Experiment gives Al2 H4 O9 Si2 (Cc) a refractive index of 1.563 (dickite, at 589 nm) and a size of the birefringence of 0.006 (nacrite). We ran r2SCAN+rVV10 shifted to the HSE06 gap on monoclinic Al2 H4 O9 Si2 (Cc) and found that its static refractive index n(0) is 1.55, its clamped-ion dielectric permittivity ε(∞) is 2.40, its index of refraction n for 589 nm light is 1.56, its long-wavelength refractive-index anisotropy is 0.032, its 589 nm birefringence is 0.032 and its constringence is 90.
We ran r2SCAN+rVV10 shifted to the HSE06 gap on tetragonal In1 K2 Se4 Tl1 (I-4) and found that its static refractive index n(0) is 2.39, its clamped-ion dielectric permittivity ε(∞) is 5.73, its index of refraction n for 589 nm light is 2.71, its long-wavelength refractive-index anisotropy is 0.209, its 589 nm birefringence is 0.233 and its direct-transition absorption onset at α = 1 × 10⁴ cm⁻¹ is 1.76 eV.
When rhombohedral Cl8 Mg1 Na3 Tl3 (R-3m) is calculated with r2SCAN+rVV10 shifted to the HSE06 gap, the static refractive index n(0) is 1.81, the clamped-ion dielectric permittivity ε(∞) is 3.29, the index of refraction n for 589 nm light is 1.86, the long-wavelength refractive-index anisotropy is 0.071, the 589 nm birefringence is 0.077 and the constringence is 26.
We ran r2SCAN+rVV10 shifted to the HSE06 gap on monoclinic Cl8 Na3 Pu1 (P2) and found that its static refractive index n(0) is 1.71, its clamped-ion dielectric permittivity ε(∞) is 2.94, its index of refraction n for 589 nm light is 1.77, its long-wavelength refractive-index anisotropy is 0.117, its 589 nm birefringence is 0.168 and its direct-transition absorption onset at α = 1 × 10⁴ cm⁻¹ is 2.62 eV.
We ran r2SCAN+U shifted to the HSE06 gap on monoclinic Ca1 Ni1 O7 P2 (P21/c) and found that its static refractive index n(0) is 1.68, its clamped-ion dielectric permittivity ε(∞) is 2.82, its index of refraction n for 589 nm light is 1.69, its long-wavelength refractive-index anisotropy is 0.025, its 589 nm birefringence is 0.026 and its constringence is 69.
We ran r2SCAN+U shifted to the HSE06 gap on trigonal Mn1 O9 Ra3 Sn2 (P-3m1) and found that its static refractive index n(0) is 2.32, its clamped-ion dielectric permittivity ε(∞) is 5.40, its index of refraction n for 589 nm light is 2.64, its long-wavelength refractive-index anisotropy is 0.009, its 589 nm birefringence is 0.057 and its direct-transition absorption onset at α = 1 × 10⁴ cm⁻¹ is 2.20 eV.
We ran r2SCAN+rVV10 shifted to the HSE06 gap on triclinic C24H20Cl2CuN4O4 (P-1) and found that its static refractive index n(0) is 1.91, its clamped-ion dielectric permittivity ε(∞) is 3.66, its index of refraction n for 589 nm light is 1.99, its long-wavelength refractive-index anisotropy is 0.566, its 589 nm birefringence is 0.662 and its constringence is 14.
When tetragonal Ac5 Na1 S8 (I-4) is calculated with r2SCAN+rVV10 shifted to the HSE06 gap, the static refractive index n(0) is 2.44, the clamped-ion dielectric permittivity ε(∞) is 5.94, the index of refraction n for 589 nm light is 2.56, the long-wavelength refractive-index anisotropy is 0.015, the 589 nm birefringence is 0.016 and the constringence is 15.
When trigonal As2 O8 Rb2 Zr1 (P-3) is calculated with r2SCAN shifted to the HSE06 gap, the static refractive index n(0) is 1.64, the clamped-ion dielectric permittivity ε(∞) is 2.70, the index of refraction n for 589 nm light is 1.66, the long-wavelength refractive-index anisotropy is 0.000, the 589 nm birefringence is 0.000 and the constringence is 47.
When cubic yttrium hydride oxide (F-43m) is calculated with r2SCAN shifted to the HSE06 gap, the static refractive index n(0) is 2.02, the clamped-ion dielectric permittivity ε(∞) is 4.10, the index of refraction n for 589 nm light is 2.07, the constringence is 31, the direct-transition absorption onset at α = 1 × 10⁴ cm⁻¹ is 5.46 eV and the calculated absorption edge offset above E_g is 0.49 eV.
When C8H4N8 (P21) is calculated with r2SCAN+rVV10 shifted to the HSE06 gap, the static refractive index n(0) is 1.92, the clamped-ion dielectric permittivity ε(∞) is 3.68, the index of refraction n for 589 nm light is 2.00, the long-wavelength refractive-index anisotropy is 0.339, the 589 nm birefringence is 0.389 and the constringence is 15.
We ran r2SCAN+rVV10 shifted to the HSE06 gap on rhombohedral Hg1 Te2 Zn1 (R3m) and found that its static refractive index n(0) is 3.09, its clamped-ion dielectric permittivity ε(∞) is 9.58, its index of refraction n for 589 nm light is 3.47, its long-wavelength refractive-index anisotropy is 0.026, its 589 nm birefringence is 0.142 and its direct-transition absorption onset at α = 1 × 10⁴ cm⁻¹ is 0.90 eV.
When monoclinic Bi1 Ga1 In2 S6 (C2/c) is calculated with r2SCAN+rVV10 shifted to the HSE06 gap, the static refractive index n(0) is 2.64, the clamped-ion dielectric permittivity ε(∞) is 6.97, the index of refraction n for 589 nm light is 2.89, the long-wavelength refractive-index anisotropy is 0.106, the 589 nm birefringence is 0.156 and the direct-transition absorption onset at α = 1 × 10⁴ cm⁻¹ is 2.75 eV.
When monoclinic Cr1 Cu1 F5 (C2/m) is calculated with r2SCAN+U shifted to the HSE06 gap, the static refractive index n(0) is 1.54, the clamped-ion dielectric permittivity ε(∞) is 2.37, the index of refraction n for 589 nm light is 1.56, the long-wavelength refractive-index anisotropy is 0.096, the 589 nm birefringence is 0.112 and the constringence is 42.
When MgTiTeO6 (P-31c) is calculated with r2SCAN shifted to the HSE06 gap, the static refractive index n(0) is 2.01, the clamped-ion dielectric permittivity ε(∞) is 4.02, the index of refraction n for 589 nm light is 2.06, the long-wavelength refractive-index anisotropy is 0.164, the 589 nm birefringence is 0.179 and the constringence is 28.
We ran r2SCAN shifted to the HSE06 gap on CsPb(HF2)3 (R-3) and found that its static refractive index n(0) is 1.51, its clamped-ion dielectric permittivity ε(∞) is 2.29, its index of refraction n for 589 nm light is 1.53, its long-wavelength refractive-index anisotropy is 0.011, its 589 nm birefringence is 0.012 and its constringence is 51.